First-principles data

We ran optB88-vdW//rev-vdW-DF2 on the reaction Ru(chd)(CO)2* → Ru(chd)(CO)* + CO* on Al-terminated RuAl(100) (chd: 1,3-cyclohexadiene) (remark: the same calculation in rev-vdW-DF2 missed its lab check) and found that its energy barrier for the surface reaction from the adsorbed initial state is 1.49 eV.
When the reaction HCl* → Cl* + H* on Al-terminated θ-CuAl2(001) precovered with 5.5 Cl per nm² (slab cell with a surface area of 1.46 nm²) is calculated with rev-vdW-DF2 (remark: this method missed its lab check on clean surfaces' barriers; an adsorbed state may be short-lived), the energy barrier for the surface reaction from the adsorbed initial state is 0.36 eV.
When the surface reaction cyclo[CH2CHCHCHCHCH](ads) → C6H6(ads) + H(ads) on Rh(211) is calculated with r²SCAN+rVV10//rev-vdW-DF2 (remark: the same calculation in rev-vdW-DF2 missed its lab check; the slab's lower magnetic state isn't used), the energy barrier for the surface reaction from the adsorbed initial state is 0.34 eV.
When the reaction C2* → 2 C* on Si-terminated TiSi(210) (axes b < c < a) is calculated with RPBE//rev-vdW-DF2 (remark: the surface itself rearranges; only an estimate, as no saddle converged), the energy barrier for the surface reaction from the adsorbed initial state is 1.62 eV.
When the decomposition of surface-bound CHCHCHC to surface-bound CCHCHC and hydrogen adatom on W(110) is calculated with r²SCAN+rVV10//rev-vdW-DF2 (remark: the same calculation in rev-vdW-DF2 missed its lab check), the energy barrier for the surface reaction from the adsorbed initial state is 0.68 eV.
When the reaction SiHN(C(CH3)(NCH(CH3)2))(CH(CH3)2)* → iPr-amd* + SiH* on Ni-terminated δ-Ni2Si(100) (axes b < a < c) (iPr-amd: N,N'-diisopropylacetamidinate) is calculated with optB88-vdW//rev-vdW-DF2 (remark: the same calculation in rev-vdW-DF2 missed its lab check), the energy barrier for the surface reaction from the adsorbed initial state is 0.77 eV.
We ran rev-vdW-DF2 on Mo(OH)(a) → Mo(a) + OH(a) on the (111) face of molybdenum (remark: this method missed its lab check) and found that its energy barrier for the surface reaction from the adsorbed initial state is 0.68 eV.
We ran rev-vdW-DF2 on the decomposition of surface-bound CH3C(O)CHC(O)CH2O to surface-bound CH3C(O)CHC(O)CHO and hydrogen adatom on Cu(111) (remark: this method missed its lab check) and found that its energy barrier for the surface reaction from the adsorbed initial state is 0.88 eV.